r2SCAN+rVV10 run on SiH4 on clean α-Al2O3(1-102), molecular adsorption, coverage 0.82 nm⁻² finished: shortest interfacial H-Al bond, adsorbate H to substrate Al = 1.80 angstrom, shortest interfacial Si-O bond, adsorbate Si to substrate O = 1.70 angstrom, largest Δd(Si-H) on adsorption = 0.209 angstrom
rev-vdW-DF2 run on atomic H adsorbed on Al-terminated θ-CuAl2(001) finished: nearest-neighbour H_ads–Al_surf distance = 1.61 angstrom